{"formula": "FeNiB2", "case": "(010) film, about 7 Å thick (on the ordered crystal's own axes), with Mn for the outermost Fe", "xc": "r2SCAN meta-GGA", "remark": "doubtful", "work function [eV]": 4.52}
{"formula": "R-phase bismuth iron oxide", "xc": "r2SCAN meta-GGA", "remark": "not the ground state; doubtful: it includes the strain energy of another functional's geometry", "E_form [eV/atom]": -1.45}
{"formula": "ZrSnSe4", "case": "sheet", "xc": "HSE06 hybrid DFT", "remark": "doubtful: the step to a band edge, which was taken from another method's bands, may not hold here", "work function [eV]": 6.13}
{"formula": "Sn2Si3C4Ge", "sg": "Cm", "case": "phosphorus incorporated on the carbon sublattice (site 3 of 4), site fraction 1/12", "xc": "r2SCAN+D3(BJ)-ATM", "remark": "doubtful: it includes the strain energy of another functional's geometry", "substitution energy E_sub [eV]": -0.46}
{"formula": "InGaNAs", "case": "(11-20) film, about 8 Å thick (on the ordered crystal's own axes), with P for the outermost As", "xc": "HSE06 hybrid DFT", "calculated bandgap energy [eV]": 1.19}
{"formula": "ordered W0.5Mo0.5O2", "sg": "Cm", "case": "2D sheet, 2L", "xc": "DFT (PBE)", "ionization potential [eV]": 6.38}
{"formula": "ordered In0.75Ga0.25Sb", "sg": "P-43m", "case": "hafnium incorporated on the gallium sublattice, site fraction 1/4", "xc": "DFT (PBEsol)", "remark": "doubtful: the moment doesn't fit the electron count, so bands are partly filled on this k-mesh", "cell spin magnetic moment [Bohr magnetons]": 0.581, "largest local magnetic moment (spin contribution) [Bohr magnetons]": 0.193}
{"formula": "VNbC", "sg": "P3m1", "xc": "PET-OMat-S (machine-learned potential)", "K0 [GPa]": 207}
{"formula": "W3NbSe8", "sg": "Pmm2", "xc": "DFT-LDA", "density of states within about 0.4 eV of the Fermi energy [states/eV per atom]": 0.296}
{"formula": "NbIrSi", "sg": "Pnma", "xc": "MACE-MPA-0 (machine-learned potential)", "E_form [eV/atom]": -0.87}
{"formula": "NaAs", "sg": "P212121", "xc": "DFT (PBEsol)", "E_form [eV/atom]": -0.36, "expt.": "formation enthalpy = -96.2 kJ/mol (single crystal, 298.15 K)"}
{"formula": "FeCo", "case": "slab model of the (110) surface, ~10 Å thick, outermost Fe replaced by Al", "xc": "r2SCAN meta-GGA", "work function [eV]": 4.72}